Calculated properties

Crystal, Symmetry, Case, Theory, Remark, Result
CdSc2O4, "Pnma, orthorhombic", "put: acceptor, on: cation, density: 19, kelvin: 700, level: hse06-edges", "py-sc-fermi, on r2SCAN's energies with HSE06's band edges", or less, log10 of the free hole concentration in cm⁻³ at 700 K 9.1
chalcopyrite MgGeAs2, -, "put: acceptor, on: cation, density: 19, kelvin: 700, level: r2scan", "py-sc-fermi, on r2SCAN's energies and band edges", -, log10 of the free hole concentration in cm⁻³ at 700 K 16.8; EF − E_VBM (T = 700 K) 0.35 eV
cubic perovskite BaZrO3, -, "put: acceptor, on: cation, density: 19, kelvin: 700, level: hse06-edges", "py-sc-fermi, on r2SCAN's energies with HSE06's band edges", -, log10 of the free hole concentration in cm⁻³ at 700 K 13.5; EF − E_VBM (T = 700 K) 1.07 eV
LuTa3O9, "P21/m, monoclinic", -, "py-sc-fermi, on r2SCAN's energies with HSE06's band edges", or less, log10 of the free hole concentration in cm⁻³ at 700 K 4.7
BaLa2ZnO5, "I4/mcm, tetragonal", -, "py-sc-fermi, on r2SCAN's energies with HSE06's band edges", or less, log10 of the free hole concentration in cm⁻³ at 700 K 12.6